{"compound": "otherwise H-covered Si(110)", "system": "band of the Si-H stretch of SiH bonded to three Si (2 modes per cell) at the reacting site after the step Cl* + H* → HCl(g) (at two bonded surface atoms (Si-Cl and Ge-H)), 1.3 nm² cell", "method": "DFT (PBEsol)", "remark": "the product may have lower forms", "intensity-weighted average harmonic wavenumber [1/cm]": 2081}
{"compound": "amorphous SiO2 with 4.1 OH per nm²", "system": "loss peak (mostly the Si-O stretch of OH bonded to Si) in the infrared difference spectrum (after less before, reacting groups only, field normal to the surface, 20 cm-1 line width) of the step O-SiHCl2* + H2O → O-SiHCl(OH)* + HCl (earlier: SiHCl3 binds at O-H and loses Cl as HCl), 1.5 nm² cell", "method": "r2SCAN+rVV10", "remark": "such values missed their lab check in r2SCAN+rVV10; one small patch, and a learned potential made the glass; the product may have lower forms", "harmonic normal-mode frequency [1/cm]": 994}
{"compound": "OH/H-terminated Ge(100)-(2×1) (one of each per dimer, all OH on the same side of the dimer row)", "system": "band of the rock of CH3 bonded to N (mixed with the antisymmetric deformation of CH3 bonded to N; the highest in wavenumber of 3 such; 3 modes per cell) at the reacting site after the step O-H* + Hf(NMe2)4 → O-Hf(NMe2)3* + HNMe2, cell area 1.3 nm²", "method": "DFT (PBEsol)", "remark": "the product may have lower forms", "intensity-weighted average harmonic wavenumber [1/cm]": 1230}
{"compound": "β-Si3N4(0001) functionalized with NH2 at 6.0/nm² and NH at 6.0/nm²", "system": "band of the scissor of CH2 bonded to C and N (mixed with the antisymmetric deformation of CH3 bonded to N; 2 modes per cell) at the reacting site after the step N-H* + Hf(NEtMe)4 → N-Hf(NEtMe)3* + HNEtMe, cell area 1.5 nm²", "method": "DFT (PBEsol)", "remark": "such values missed their lab check in r2SCAN+rVV10; the product may have lower forms", "intensity-weighted average harmonic wavenumber [1/cm]": 1388}
{"compound": "aluminum nitride", "system": "H–Sc defect pair (H_i–Sc_Al), charge -1, Cs symmetry, local vibrational mode: the 2nd highest of 3", "method": "PBEsol at r2SCAN's lattice", "mode frequency (harmonic) [1/cm]": 1491}
{"compound": "4H-silicon carbide", "space_group": "#186", "system": "H–P defect pair (H_i–P_Si), 4H polytype, charge 0, Cs symmetry, local vibrational mode: the highest of 5", "method": "RPBE at r2SCAN's lattice", "mode frequency (harmonic) [1/cm]": 1509}
{"compound": "gaseous RhI2", "system": "name: rhodium diiodide", "method": "ωB97X-D3(BJ)", "remark": "a ground state's spin is unsure", "harmonic frequency 1 of 4 (lowest to highest) [1/cm]": 29, "harmonic frequency 2 of 4 (lowest to highest) [1/cm]": 30, "harmonic frequency 3 of 4 (lowest to highest) [1/cm]": 164, "harmonic frequency 4 of 4 (lowest to highest) [1/cm]": 292}
{"compound": "hydroxylated monoclinic HfO2(-111) slab carrying 2.3 bridging and 2.3 terminal OH groups per square nanometer", "system": "band of the bend of OH bonded to two Hf (the highest in wavenumber of 5 such; 2 modes per cell) at the reacting site after the step (O)2HfCl2* + H2O → (O)2HfCl(OH)* + HCl (earlier: HfCl4 binds at O-H and loses Cl as HCl, then the grafted group loses Cl as HCl to another O-H), cell area 1.3 nm²", "method": "r2SCAN+rVV10", "remark": "such values missed their lab check in r2SCAN+rVV10; the product may have lower forms", "intensity-weighted average harmonic wavenumber [1/cm]": 1076, "harmonic frequency with H replaced by D [1/cm]": 780}
{"compound": "α-Al2O3", "space_group": "R-3c", "system": "Y on Al's site next to interstitial H, charge +1, C1 symmetry, local vibrational mode: the highest of 3, mainly a stretch of O-H", "method": "RPBE at r2SCAN's lattice", "remark": "rough, as the stretch pulls hard on its neighbours", "mode frequency (harmonic) [1/cm]": 3123}
{"compound": "gallium(III) nitride", "system": "vacancy–B defect pair (V_Ga–B_Ga), charge -3, C1 symmetry, local vibrational mode: the 3rd highest of 6 found about its light atoms, in a phonon gap", "method": "HSE06 at r2SCAN's lattice", "remark": "its lab check passed, but had no case like this; the defect has a further local mode, which wasn't calculated; further local modes may be missing", "mode frequency (harmonic) [1/cm]": 506}
{"compound": "beta-gallium(III) oxide", "space_group": "#12", "system": "S–Be defect pair (S_O–Be_Ga), charge +3, at a 6-fold site of Ga and a 4-fold site of O, C1 but nearly Cs symmetry, local vibrational mode: the highest of 3", "method": "RPBE at r2SCAN's lattice", "remark": "its lab check passed, but had no case like this; the structure may be metastable in r2SCAN", "mode frequency (harmonic) [1/cm]": 892}
{"compound": "zinc-blende SiGe", "system": "H interstitial (H_i), an ordered alloy, charge +1, C3v symmetry, local vibrational mode: the highest of 3, an asymmetric Si-H-Ge stretch", "method": "r2SCAN meta-GGA", "remark": "rough, as the stretch pulls hard on its neighbours", "mode frequency (harmonic) [1/cm]": 2060, "harmonic mode frequency ω (64-site supercell, Brillouin zone sampled at one point) [1/cm]": 2045, "wavenumber ν̃ in the harmonic approximation for ²H on the defect's H site [1/cm]": 1465}